Simulation summary

## scandium palladium antimonide Sc3Pd12Sb [P4/mmm], point defect Sb_Pd⁰ (site 2 of 5), relative to the pure elements, supercell of 32 atoms
GGA-PBEsol results
defect formation energy: 2.09 eV

## NaAgInGaTe4 [I-4]
PET-OMat-S+D3(BJ) (machine-learned potential) results
volume: 33.5 Å³ per atom

## scandium indium gallium nitride Sc2InGa2N5 [C2/m], (100) surface plane, film thickness 10.4 Å
HSE06 results
electron affinity: 4.00 eV

## titanium tungsten molybdenum sulfide Ti2WMoS8 [Pmm2], point defect V_S⁰ (next to 2 Mo and 1 Ti), calculated in a cell of 24 atoms
LDA results
density of states within about 0.4 eV of the Fermi level: 0.488 states/eV per atom

## PbPo [Fm-3m], neutral Po-on-Pb antisite, 32-atom cell
GGA-PBEsol results
calculated gap between filled and empty levels: 0.000 eV

## Al2Si2P3Br3 [P31m]
evGW0@r²SCAN results
calculated band gap: 3.33 eV

## Sr2Cu4GeAs3 [P-4m2]
r²SCAN results
lattice constant a: 4.246 Å
lattice constant c: 10.25 Å

## Li2BaCd2Ge2 [R-3m]
MS-B86bl results
density of states within about 0.4 eV of the Fermi level: 0.242 states/eV per atom

## A15 V3Sb [Pm-3n], point defect Sn_Sb, 1 out of 8
vdW-DF-cx results
remark: doubtful: it includes the strain energy of another functional's geometry
substitution energy: 0.49 eV

## (100) intermetallic V8Au surface [I4/mmm], film thickness 17.7 Å
HSE06 results
remark: doubtful: it includes the strain energy of another functional's geometry
surface energy: 2.96 J/m²

## ordered K0.2Na0.8I [I4/mmm]
HSEsol results
calculated band gap: 4.44 eV

## SrHN [Cmcm], (110) surface, 12.0 Å film
GGA-PBEsol results
calculated band gap: 1.16 eV

## titanium nickel antimonide TiNiSb [F-43m], (110) surface plane, film thickness 6.2 Å
r²SCAN results
surface energy: 1.23 J/m²

## (110) intermetallic HfNb2Mo surface [P4/mmm], film thickness 9.1 Å
GGA-PBEsol results
surface energy: 2.23 J/m²

## (010) B4NP2As surface [Cm], film thickness 7.6 Å
r²SCAN results
mean distance to the nearest neighbour: 1.761 Å
distance between the film's outermost nuclei: 7.006 Å
shortest distance between two atoms: 1.429 Å

## CsClF2 [Pnnm], point defect V_F⁰, calculated in a cell of 32 atoms
GW (G0W0@r²SCAN) results
calculated gap between filled and empty levels: 5.777 eV

## intermetallic Pd3CuZn2 [P4/mmm], point defect Zn_Pd⁰ (next to 4 Cu, 6 Pd and 4 Zn), calculated in a cell of 24 atoms
LDA results
density of states within about 0.4 eV of the Fermi level: 0.330 states/eV per atom

## CaCu2O3 [Pmmn], N substituting for O (4-fold site), 1 in 24
r²SCAN results
lattice constant a: 4.071 Å
lattice constant b: 10.17 Å
lattice constant c: 3.549 Å
mean distance from the doped site to its 2 nearest neighbours: 1.824 Å
change in volume per atom: 0.271 %

## rubidium rhodium hydride Rb3RhH6 [Fm-3m], point defect Cs_Rb (6-fold site), 1 out of 12
WC results
remark: doubtful: it includes the strain energy of another functional's geometry
substitution energy: 0.06 eV

## rubidium iron telluride RbFe2Te3 [Cmcm], point defect Te_Fe⁰, calculated in a cell of 24 atoms
PBEsol+DMFT results
largest lasting moment of a d shell in the paramagnet: 2.353 μB
largest instantaneous moment of a d shell: 2.639 μB

## NaGaAs [C2/m], (001) surface, 14.2 Å film
HSE06 results
calculated band gap: 0.91 eV

## niobium selenide Nb5Se4 [I4/m]
GGA-PBEsol results
remark: doubtful: the average over energy may be far from the value at the Fermi level itself, and can even change the other way
density of states within about 0.4 eV of the Fermi level: 0.551 states/eV per atom

## intermetallic YbHg3 [P6_3/mmc]
HSE06 results
density of states within about 0.2 eV of the Fermi level: 0.390 states/eV per atom

## carborundum [Imm2]
r²SCAN results
lattice constant a: 2.933 Å
lattice constant b: 3.101 Å
lattice constant c: 14.06 Å